DFT results

gas-phase reaction NbF4(OMe) → NbF4 + OMe by r2SCAN-D4//PBE0-D3(BJ) (remark: not checked against measurements) -> reaction enthalpy for bond cleavage at 298 K 379.8 kJ mol⁻¹
gaseous ZrH2F⁻, triplet, anion of: fluorodihydridozirconium by B2GP-PLYP-D3(BJ)//ωB97X-D3(BJ) (remark: the singlet is spin-contaminated, so the true gap may differ much; a ground state's spin is unsure) -> singlet–triplet splitting ΔEST (singlet minus triplet, no ZPE) -0.04 eV
Gd-substituted polar orthorhombic ZrO2 with Gd on 18.8% of cation sites and 4.69% of the O sites vacant to compensate it, at zero stress, single quasirandom Zr26Gd6O61 supercell without domain walls, tensor axes: 1 long axis, 3 along P (P = 0 in fluorite) by DFT-HSE06 (remark: not checked against measurements; the polar phase is strongly distorted; a more distorted form of the stress-free polar phase is lower; linear only in small strains; functionals disagree widely) -> 33 component of the piezoelectric stress tensor e -0.17 C/m²
P in place of one Al atom 2.5 Å below the Al/Sc-terminated Al3Sc(111) surface by r2SCAN+rVV10 on rescaled rev-vdW-DF2 geometries (remark: the same calculation in rev-vdW-DF2 missed its lab check on pure metals) -> reaction energy of P-for-Al substitution by PH3 gas, with 3/2 H2(g) and solid Al as by-products -0.44 eV, E_seg (vs. equivalent site 4.9 Å deep, negative when this site is preferred) -0.31 eV
monoclinic HfO2(-111) hydroxylated to 2.3 bridged and 2.3 terminal OH groups/nm², I atom (in HHfI2O; bonded to Hf) of the adsorbed product of the step O-HfI3* + H2O → O-HfI2(OH)* + HI (earlier: HfI4 binds at O-H and loses I as HI), at a coverage of 0.76/nm² by PBEsol ΔSCF on r2SCAN+rVV10 geometries (remark: its lab check passed, but had no case like this; the product may have lower forms) -> EB(I 3d5/2) (adsorbate-free surface E_vac = 0, calibrated to one experimental line) 624.41 eV
transition state 1 of the SiF3-NHSi(OH)3 + OH⁻ reaction in water (Si-N cleavage, silicon nitride cluster model), 3 further explicit waters, etchant at 1 mol/L, associative path; at this point: Si-O forms and H transfer by B3LYP-D4/C-PCM -> interatomic distance r(Si-N) for the bond to the departing group 1.673 Å, magnitude of the imaginary wavenumber 103 1/cm, internuclear distance of the nascent Si–O bond 2.642 Å, forming bond–leaving group bond angle 85 °
aluminum arsenide (AlAs), fluorine interstitial, at the lowest point of the migration energy curve by DFT-HSE06 (remark: not checked against measurements) -> lowest principal value of the defect elastic dipole, q = -1, Fermi energy at the valence-band maximum (expansion positive) 0.1 eV, middle of the three eigenvalues of the elastic dipole P, charge state q = -1, Fermi level pinned at the VBM, P > 0 for expansion 2.8 eV, maximum principal elastic dipole, charge -1, EF − E_VBM = 0 (positive for expansion) 3.7 eV
elementary step CCCHCHCC* + * → CCCHCCC* + H* on Mo(321) by harmonic transition-state theory on r2SCAN+rVV10//rev-vdW-DF2 (remark: the same calculation in rev-vdW-DF2 missed its lab check on barriers) -> log10(kf/s⁻¹) at 200 °C 3.5, log10(kf/s⁻¹) at 300 °C 5.2, log10(kf/s⁻¹) at 400 °C 6.3, log10 kb (s⁻¹ per site, unit coverages) at 300 °C 4.1
amorphous SiO2 with 4.1 OH/nm², phenol adsorbed, 1.45 nm² supercell by transition-state theory on HSE06-D3(BJ)//r2SCAN+rVV10 (remark: not checked against measurements; one patch of a glass that a learned potential made; the reference surface relaxed to a lower form; the slab has a lower form) -> Arrhenius Ea for molecular desorption at 250 °C 1.13 eV, log10 of the rate constant for non-dissociative desorption in s⁻¹ at 150 °C 4.7, log10 of the rate constant for non-dissociative desorption in s⁻¹ at 250 °C 7.2, log10 of the rate constant for non-dissociative desorption in s⁻¹ at 350 °C 9.0, log10 of the rate constant for non-dissociative desorption in s⁻¹ at 450 °C 10.2
[Ag(NH3)3]⁺(aq), distorted T-shaped, singlet by ωB97M-V/SMD//B3LYP-D4 with no outer waters -> Ag partial atomic charge (IAO) 0.67 e, average IAO charge per NH3 ligand 0.11 e, max q_IAO(H) 0.333 e
WO3(001) (monoclinic, clean surface), ordered monolayer of the amine C4H11N (R-NH2 → RNH2*, R = butyl) by rev-vdW-DF2 (remark: this kind of calculation missed its lab check) -> energetically most favourable coverage on a per-molecule basis, of 1.84 and 3.69 3.69 molecules/nm²
diamond-cubic Ge (Fd-3m), S on Ge's site next to interstitial O, at the measured lattice, charge 0 by DFT-r2SCAN -> Q_Ge (Bader, single atom at r = 1.7 Å from the defect centre) 0.85 e, Bader charge on a single Ge atom at 2.6 Å from the defect centre, the lower of 2 distinct values there 0.07 e, partial charge q from Bader analysis of one Ge atom 2.6 Å away from the defect center, the higher in signed value of 2 types there 0.27 e, Q_Ge (Bader, single atom at r = 3.3 Å from the defect centre) 0.26 e, Q_Ge (Bader, single atom at r = 3.5 Å from the defect centre) -0.01 e, Q_Ge (Bader, single atom at r = 3.6 Å from the defect centre) 0.55 e
H migration toward the Si-terminated (111) face of NiSi2 from below, 2.0 H atoms/nm², from the most stable subsurface site within 2.58 Å of the surface to the most stable surface site by rev-vdW-DF2 (remark: not checked against measurements) -> overall electronic energy barrier (w/o ZPVE) 0.28 eV, ZPE-corrected barrier minus uncorrected barrier -0.08 eV, pre-exp. factor (300 °C) 1.2e+13 s⁻¹
reaction OH* → H* + O* on Mo/N-terminated β-Mo2N(001) by harmonic transition-state theory on r2SCAN+rVV10//rev-vdW-DF2 (remark: the same calculation in rev-vdW-DF2 missed its lab check on barriers) -> log10(kf/s⁻¹) at 200 °C 5.7, log10(kf/s⁻¹) at 300 °C 7.0, log10(kf/s⁻¹) at 400 °C 7.9, log10 kb (s⁻¹ per site, unit coverages) at 300 °C 2.9
low-density amorphous InGaZnO4 (5.53 g/cm³), O atom (bonded to 2 Ga and 1 Zn; 3.34 Å from the defect) at an O vacancy (charge 0; the missing O was bonded to 1 Ga and 3 Zn; nearest metals Zn at 1.7 Å, Ga at 1.8 Å, Zn at 2.2 Å, Zn at 3.3 Å and Zn at 3.5 Å) by DFT-r2SCAN (remark: not checked against measurements; a learned potential made the glass; with the core hole its sign may differ) -> initial-state oxygen 1s core-electron binding energy minus its mean value in the film without defects -0.01 eV, initial-state ΔBE(O 1s) vs. the same atom without the defect -0.14 eV
Hf0.5Zr0.5O2:(Y,Ta) in the polar Pca2₁ phase, on 3.12% and 3.12% of cation sites respectively, zero stress, one Hf15Zr15YTaO64 special quasirandom structure (SQS) by DFT-HSE06 (remark: not checked against measurements) -> calculated band-gap energy (counting any defect levels) 5.39 eV
am-Ga2O3, Ga atom (bonded to 5 O at 1.86 to 1.97 Å), defect-free, melt-quenched sample 3 by HSE06 on r2SCAN geometries (remark: such values missed their lab check; a learned potential made the glass) -> ⁷¹Ga quadrupole coupling constant (C_Q) 15.8 MHz
the reaction Ru(cymene)(chd)* → Ru(cyclo[C(CH(CH3)2)CHCHC(CH2)CHCH])(chd)* + H* on Ru(0001) precovered with 0.6 cymene per nm², 1.59 nm² cell, chd: 1,3-cyclohexadiene, cymene: p-cymene by rev-vdW-DF2 -> C-H bond length in the transition state (breaking bond) 1.41 Å, ν‡ (magnitude of the imaginary frequency, fixed slab) 813 1/cm, net Bader charge of the adsorbate at the transition state -0.30 e, ZPE correction to Ea,fwd -0.11 eV
amorphous In-Ga-Zn oxide (In:Ga:Zn = 4:2:3), O atom (neighbours Ga at 1.82 Å (which has 4 O), Ga at 1.83 Å (4 O), In at 2.20 Å (6 O)), defect-free, quenched sample 3 by HSE06 ΔSCF on r2SCAN geometries (remark: not checked against measurements; a learned potential made the glass) -> O 1s core-level shift (CLS) from the mean O binding energy in the pristine film -0.20 eV
the gas-phase dissociative electron attachment e⁻ + AlH(NCO) → AlH⁻ + NCO by B2GP-PLYP-D3(BJ)//ωB97X-D3(BJ) (remark: not checked against measurements) -> 0 K thermochemical threshold energy 3.85 eV
gas-phase reaction Al(CH3)3 → Al(CH3)2 + CH3 by r2SCAN-D4//PBE0-D3(BJ) (remark: not checked against measurements) -> ΔH_rxn at 298 K 319.9 kJ mol⁻¹
bare W(110), H2O adsorbed on a full inhibitor layer of butanethiol (bound by BuSH → C4H9* + S* + ½ H2; 2.7 per nm²), 1.48 nm² cell by transition-state theory on r2SCAN+rVV10 (remark: this method missed its lab check on layers' densities and losses; includes a rearrangement of the surface) -> Arrhenius Ea for molecular desorption at 250 °C 0.36 eV, log10 of the frequency factor for molecular desorption in s⁻¹ at 250 °C 15.8, log10 of the rate constant for non-dissociative desorption in s⁻¹ at 150 °C 11.5, log10 of the rate constant for non-dissociative desorption in s⁻¹ at 250 °C 12.4, log10 of the rate constant for non-dissociative desorption in s⁻¹ at 350 °C 12.9
amorphous In-Ga-O with In:Ga = 3:1, In atom (bonded to 5 O at 2.05 to 2.24 Å), defect-free, melt-quenched sample 2 by LAK on r2SCAN geometries (remark: such values missed their lab check, which had only other elements; a learned potential made the glass) -> C_Q (e²qQ/h) of ¹¹⁵In -215 MHz
bare Cu(111) surface, MoCl5 adsorbed on a full inhibitor layer of acetylacetone (enol) (bound by Hacac → C5H7O2* + ½ H2; 2.7 per nm²), 1.48 nm² supercell by transition-state theory on rev-vdW-DF2//r2SCAN+rVV10 (remark: not checked against measurements; the inhibitors move aside, over an unknown barrier; with estimated vibrations) -> Arrhenius Ea for molecular desorption at 400 °C 2.85 eV, log10 of the rate constant for non-dissociative desorption in s⁻¹ at 250 °C -9.7, log10 of the rate constant for non-dissociative desorption in s⁻¹ at 400 °C -3.6, log10 of the rate constant for non-dissociative desorption in s⁻¹ at 550 °C 0.3
wurtzite Al0.75Sc0.25N with O on 6.25% of the anion sites and compensating vacancies on 2.08% of the cation sites, stress-free, one quasi-random Al35Sc12N45O3 cell, lowest unconstrained path found for polarization reversal in 48 formula units by DFT-r2SCAN (remark: not checked against measurements) -> ferroelectric switching barrier 69.1 meV per formula unit
bare Co(0001) surface, reaction Ru(EtCp)2 → Ru(EtCp)* + EtCp* (Ru(EtCp)2 = bis(ethylcyclopentadienyl)ruthenium) at a full inhibitor layer of butanethiol (bound by BuSH → C4H9S* + ½ H2; 6.1 per nm²), less one molecule per cell,, 1.47 nm² supercell by r2SCAN+rVV10 (remark: not checked against measurements; a structure isn't fully relaxed; a surface atom is drawn up, over an unknown barrier; an inhibitor lifts off the surface, over an unknown barrier; from a constrained structure, not a true saddle; includes a rearrangement of the surface; the inhibitors move aside, over an unknown barrier) -> ETS − E(separated reactants) 4.39 eV, transition-state energy relative to the adsorbed state 4.97 eV, ΔETS = ETS(with inhibitor) − ETS(without inhibitor), best site on each surface 5.00 eV
free-standing ZrO2 slab (parent phase: polar orthorhombic Pca21, orientation: (010), cation layers: 4), unpassivated film, lattice optimized in the film plane, pre-relaxation areas, c is the polar axis by one-shot HSE06 on r2SCAN+rVV10 orbitals and geometries (remark: not checked against measurements; the k-mesh can miss a band edge) -> electron affinity (EA) based on the bulk conduction band edge, averaged over the top and bottom surfaces 2.94 eV
elementary step CHC* + * → CH* + C* on Ir(111) by harmonic transition-state theory on r2SCAN+rVV10//rev-vdW-DF2 (remark: the same calculation in rev-vdW-DF2 missed its lab check on barriers) -> log10(kf/s⁻¹) at 200 °C 5.1, log10(kf/s⁻¹) at 300 °C 6.4, log10(kf/s⁻¹) at 400 °C 7.3, log10 kb (s⁻¹ per site, unit coverages) at 300 °C -0.4
amorphous SiOCN network in which 11% of the atoms are hydrogen (simulation cell Si40O40N18C10H14), one Xe atom, at one cell's bottleneck, in a ring of 11 Si, 2 C, 2 N and 7 O atoms, centred 2.32 Å from the nearest atom of the undisturbed glass, closest contact Xe to H 2.56 Å, at the transition state by r2SCAN+rVV10 (remark: the glass is a bond-switching model) -> highest harmonic frequency of the guest (host atoms fixed) 130 1/cm, 2nd highest harmonic normal-mode frequency of the gas species with the glass network fixed 100 1/cm
elementary step SiH4(ads) + I(ads) → SiH3(ads) + HI(ads) on the Si-terminated (10-12) surface of TaSi2 by optB88-vdW//rev-vdW-DF2 (remark: the same calculation in rev-vdW-DF2 missed its lab check; the surface itself rearranges; the barrier may be far too high, as the path may not begin at the reactant's lowest pose) -> activation energy relative to the separately adsorbed reactants 1.56 eV
gaseous MoCpCl(CO)2⁺, doublet, cation of: dicarbonylchloro(cyclopentadienyl)molybdenum by ωB97X-D3(BJ) -> zero-point energy 2.818 eV
copper dialuminide (CuAl2) (I4/mcm), tin diffusion by exchange with a vacancy, substituting for Al, as a complex with a vacant Al site by DFT-r2SCAN (remark: not checked against measurements) -> impurity–vacancy binding energy (positive if attractive) 0.24 eV